First-principles data

C2/m Hf2Te(100) on I41/amd CaCrO4(101)
functional: r2SCAN+rVV10
remark: this method failed a lab check: work of separation
work of separation: 2.42 J/m²

I4/mmm SrO2(001) on P63mc GaN(10-10)
functional: r2SCAN+rVV10
work of separation: 0.73 J/m²
shortest distance across: 2.16 Å
interface dipole: -1.26 eV

PbTi0.75Sn0.25O3/potassium tantalate heterojunction, pseudomorphic on KTaO3(001)
functional: a dielectric-dependent hybrid + SOC
hole barrier from the first layer into the second: 0.939 eV
computed first layer's gap: 2.584 eV
computed second layer's gap: 3.775 eV

tetragonal MnPd (110) on tetragonal dicobalt boride (110)
functional: r2SCAN+rVV10
work of separation: 3.55 J/m²
shortest distance across: 2.46 Å
contact potential: -0.63 eV